compound & space group & system & method & remark & ionization energy [eV] \\
\hline
monoclinic Lu2 O6 W1(013) surface & P2/c, monoclinic & - & DFT (r2SCAN) & - & 6.60 \\
trirutile Bi2MgO6(213) surface & - & - & DFT (r2SCAN) & - & 6.31 \\
triclinic Mo1 O6 Sb2(1-10) surface & P-1, triclinic & - & r²SCAN+rVV10 & - & 6.47 \\
orthorhombic Ba4 O10 Ti3(010) surface & Fmm2, orthorhombic & - & DFT (r2SCAN) & - & 3.28 \\
Sc2TeS2 & P-3m1 & (0001) surface & r²SCAN+rVV10 & - & 6.17 \\
As2SeS2 & P21/c & (100) surface & r²SCAN+rVV10 & - & 5.73 \\
monoclinic N2 O1 Zr2(20-1) surface & C2/m, monoclinic & - & r²SCAN+rVV10 & - & 6.17 \\
tetragonal Nd1 O1 Sb1 Zn1(102) surface & P4/nmm, tetragonal & - & DFT (r2SCAN) & 4f levels left out & 3.52 \\
rhombohedral Mg2 Se1 Te1(11-20) surface & R3m, rhombohedral & - & DFT (r2SCAN) & - & 5.97 \\
CuNpTe2 & P21/c & (11-1) surface & DFT (r2SCAN) & - & 4.82 \\
monoclinic Ca2 Mg1 O6 W1(010) surface & P21/c, monoclinic & - & r²SCAN+rVV10 & - & 6.63 \\
monoclinic Ca2 Cl2 O2(001) surface & C2/m, monoclinic & - & DFT (r2SCAN) & - & 7.67 \\